First-principles data

Formula; Symmetry; Case; Functional; Result
Zn₂TaN₃; No. 36; -; a learned potential, on slabs that it relaxed and DFT didn't; "Wulff-averaged surface energy from slabs optimized by a machine learning interatomic potential without DFT relaxation 1.72 J m-2; percentage area of the dominant form in the equilibrium habit, from slabs optimised with a machine-learned interatomic potential and not DFT 33 %; flatness of the Wulff construction from slabs optimized with a machine-learned interatomic potential and not with DFT 1.32; equilibrium morphology elongation (slabs optimised with an ML potential, not with DFT) 1.14; ECS sphericity from MLFF-relaxed slabs without DFT relaxation 0.915"
Dy₂Zr₂O₇; No. 227; -; a learned potential, on slabs that it relaxed and DFT didn't; "Wulff-averaged surface energy from slabs optimized by a machine learning interatomic potential without DFT relaxation 1.31 J m-2; percentage area of the dominant form in the equilibrium habit, from slabs optimised with a machine-learned interatomic potential and not DFT 100 %; flatness of the Wulff construction from slabs optimized with a machine-learned interatomic potential and not with DFT 1; equilibrium morphology elongation (slabs optimised with an ML potential, not with DFT) 1; ECS sphericity from MLFF-relaxed slabs without DFT relaxation 0.927"
Ti5O8; P1; -; a learned potential, on slabs that it relaxed and DFT didn't; "Wulff-averaged surface energy from slabs optimized by a machine learning interatomic potential without DFT relaxation 1.54 J m-2; percentage area of the dominant form in the equilibrium habit, from slabs optimised with a machine-learned interatomic potential and not DFT 18 %; flatness of the Wulff construction from slabs optimized with a machine-learned interatomic potential and not with DFT 1.005; equilibrium morphology elongation (slabs optimised with an ML potential, not with DFT) 1.06; ECS sphericity from MLFF-relaxed slabs without DFT relaxation 0.93"
ZrSnTe4; Cmc21; -; a learned potential, on slabs that it relaxed and DFT didn't; "Wulff-averaged surface energy from slabs optimized by a machine learning interatomic potential without DFT relaxation 0.336 J m-2; percentage area of the dominant form in the equilibrium habit, from slabs optimised with a machine-learned interatomic potential and not DFT 39 %; flatness of the Wulff construction from slabs optimized with a machine-learned interatomic potential and not with DFT 2.14; equilibrium morphology elongation (slabs optimised with an ML potential, not with DFT) 1.71; ECS sphericity from MLFF-relaxed slabs without DFT relaxation 0.78"
Cu2GaAlTe4; I-4; -; a learned potential, on slabs that it relaxed and DFT didn't; "Wulff-averaged surface energy from slabs optimized by a machine learning interatomic potential without DFT relaxation 0.53 J m-2; percentage area of the dominant form in the equilibrium habit, from slabs optimised with a machine-learned interatomic potential and not DFT 45 %; flatness of the Wulff construction from slabs optimized with a machine-learned interatomic potential and not with DFT 1; equilibrium morphology elongation (slabs optimised with an ML potential, not with DFT) 1.228; ECS sphericity from MLFF-relaxed slabs without DFT relaxation 0.93"
triclinic CaGe₂O₅; -; -; a learned potential, on slabs that it relaxed and DFT didn't; "Wulff-averaged surface energy from slabs optimized by a machine learning interatomic potential without DFT relaxation 1.21 J m-2; percentage area of the dominant form in the equilibrium habit, from slabs optimised with a machine-learned interatomic potential and not DFT 33 %; flatness of the Wulff construction from slabs optimized with a machine-learned interatomic potential and not with DFT 1.73; equilibrium morphology elongation (slabs optimised with an ML potential, not with DFT) 1.21; ECS sphericity from MLFF-relaxed slabs without DFT relaxation 0.869"
Bi₇O₅F₁₁; No. 5; -; a learned potential, on slabs that it relaxed and DFT didn't; "Wulff-averaged surface energy from slabs optimized by a machine learning interatomic potential without DFT relaxation 0.53 J m-2; percentage area of the dominant form in the equilibrium habit, from slabs optimised with a machine-learned interatomic potential and not DFT 37 %; flatness of the Wulff construction from slabs optimized with a machine-learned interatomic potential and not with DFT 1.09; equilibrium morphology elongation (slabs optimised with an ML potential, not with DFT) 1.509; ECS sphericity from MLFF-relaxed slabs without DFT relaxation 0.90"
EuGaSn; No. 194; -; a learned potential, on slabs that it relaxed and DFT didn't; "Wulff-averaged surface energy from slabs optimized by a machine learning interatomic potential without DFT relaxation 0.803 J m-2; percentage area of the dominant form in the equilibrium habit, from slabs optimised with a machine-learned interatomic potential and not DFT 73 %; flatness of the Wulff construction from slabs optimized with a machine-learned interatomic potential and not with DFT 1.12; equilibrium morphology elongation (slabs optimised with an ML potential, not with DFT) 1; ECS sphericity from MLFF-relaxed slabs without DFT relaxation 0.92"
Rh6Pd5; P-1; face: (1 0 -1); a learned potential, on slabs that it relaxed and DFT didn't; "Wulff-averaged surface energy from slabs optimized by a machine learning interatomic potential without DFT relaxation 2.44 J m-2; percentage area of the dominant form in the equilibrium habit, from slabs optimised with a machine-learned interatomic potential and not DFT 16 %; flatness of the Wulff construction from slabs optimized with a machine-learned interatomic potential and not with DFT 1.01; equilibrium morphology elongation (slabs optimised with an ML potential, not with DFT) 1.005; ECS sphericity from MLFF-relaxed slabs without DFT relaxation 0.94; {10−1} Wulff area fraction, from slabs optimized with a machine-learned interatomic potential rather than DFT 2 %"
Mn2O(BO3); P21/c; -; a learned potential, on slabs that it relaxed and DFT didn't; "Wulff-averaged surface energy from slabs optimized by a machine learning interatomic potential without DFT relaxation 0.92 J m-2; percentage area of the dominant form in the equilibrium habit, from slabs optimised with a machine-learned interatomic potential and not DFT 59 %; flatness of the Wulff construction from slabs optimized with a machine-learned interatomic potential and not with DFT 1.44; equilibrium morphology elongation (slabs optimised with an ML potential, not with DFT) 1.31; ECS sphericity from MLFF-relaxed slabs without DFT relaxation 0.83"
Sc₅Sb₂; No. 63; -; a learned potential, on slabs that it relaxed and DFT didn't; "Wulff-averaged surface energy from slabs optimized by a machine learning interatomic potential without DFT relaxation 1.23 J m-2; percentage area of the dominant form in the equilibrium habit, from slabs optimised with a machine-learned interatomic potential and not DFT 41 %; flatness of the Wulff construction from slabs optimized with a machine-learned interatomic potential and not with DFT 1.131; equilibrium morphology elongation (slabs optimised with an ML potential, not with DFT) 1; ECS sphericity from MLFF-relaxed slabs without DFT relaxation 0.92"
Zr₂NbC₂; No. 12; -; a learned potential, on slabs that it relaxed and DFT didn't; "Wulff-averaged surface energy from slabs optimized by a machine learning interatomic potential without DFT relaxation 2.43 J m-2; percentage area of the dominant form in the equilibrium habit, from slabs optimised with a machine-learned interatomic potential and not DFT 27 %; flatness of the Wulff construction from slabs optimized with a machine-learned interatomic potential and not with DFT 1.026; equilibrium morphology elongation (slabs optimised with an ML potential, not with DFT) 1.1; ECS sphericity from MLFF-relaxed slabs without DFT relaxation 0.89"